Simulation summary

Ba3SnO4 (I4/mmm); GAM; formation energy -1.71 eV per atom
CdBe₇S₅Se₃ (P3m1), +1% biaxial strain in the (0001) plane; r2SCAN meta-GGA; lattice strain Δd/d0 of the (0001) planes -0.390 %
Zr₂AuAl₂ (P4/mbm); DFT-LDA; DOS within ~0.2 eV of EF 0.373 states/eV per atom
BaZn₂MgSi₂O₈ (P3̄); HSE06 hybrid DFT; formation energy -2.60 eV per atom
Ti₆Zn₂C (P4/mmm); HISS; DOS within ~0.2 eV of EF 0.464 states/eV per atom
FrRb2TaO4 (I-42m), +1% biaxial strain in the (001) plane; DFT (PBEsol); calculated band gap 3.33 eV
Ga2AlB3N2P4 (Cm), +0.75% biaxial strain in the (001) plane; HSE06 hybrid DFT (remark: without LO-TO splitting); highest phonon wavenumber at q = 0 (without LO–TO splitting) 934 cm^-1
Cr₂SiMoC₄ (P3m1); DFT-LDA; DOS within ~0.2 eV of EF 0.617 states/eV per atom; spin polarisation in the vicinity of the Fermi level 22.74 %; maximum spin magnetic moment on a single atom 2.008 Bohr magnetons
AlB₂N₂P (I4̄m2); sX-LDA; calculated lowest direct bandgap 1.938 eV
NaSrP (R3̄m); SOGGA; formation energy -0.68 eV per atom
Ba₂GeO₄ (I4/mmm); HSE06 hybrid DFT; calculated band gap 4.14 eV
InB3N4 (Pm); HSE06 hybrid DFT; calculated band gap 1.44 eV
B2 CoAl, +3% biaxial strain in the (111) plane; AM05; DOS within ~0.2 eV of EF 0.550 states/eV per atom; average vF 2.902 10⁵ m/s; strain-induced change in total energy 26.60 meV/atom; avg. in-plane stress (+ = tension) 12.01 GPa
Mg₅ZnO₆ (R32), +1% biaxial strain in the (0001) plane; DFT (PBEsol); atomic volume 11.2 Å^3/atom
ordered GeS₀.₂Se₀.₈ (C2/m); PET-MAD-S 1.6 (machine-learned potential); frequency of the lowest Γ-point optical mode (negative values denote imaginary frequencies) -117.3 cm^-1
InGaAl₂N₄ (Amm2), -1% biaxial strain in the (001) plane; r2SCAN meta-GGA; calculated band gap 2.14 eV